Calculated properties

At the DD-PBE0 on HSE06 geometries level, Be on C's site next to interstitial H in C (Fd-3m) (charge 0, spin 1/2, about Cs symmetry, nucleus: C with 1 H at 1.10 Å, 3 C at 1.52 to 1.54 Å and 1 Be at 1.87 Å, 2.75 Å from the atom with the most spin) (remark: probably depends on the cell's size) shows an isotropic HFCC for ¹³C of 4.79 MHz, a b(¹³C) (where A∥ = a + 2b) of 5.79 MHz and a spin density integrated over the atom's Voronoi cell of 0.034 electrons.
According to hybrid DFT (HSE06), the Sc_Si-Mg_Si complex in 4H-silicon carbide (No. 186) (4H polytype, charge -1, spin 1, on the hexagonal site of Si and the quasi-cubic site of Si, about C1 symmetry, nucleus: C with 3 Si at 1.85 to 1.86 Å and 1 Mg at 2.14 Å, 3.3 Å from the atom with the most spin) (remark: the ground state is unsure) has an isotropic HFCC for ¹³C of 22.9 MHz, a b(¹³C) (where A∥ = a + 2b) of 24.9 MHz, a spin density integrated over the atom's Voronoi cell of 0.520 electrons, a l = 0 projected spin population in the atom's PAW sphere of 0.016 electrons and a site-projected net spin of p character (PAW sphere) of 0.282 electrons.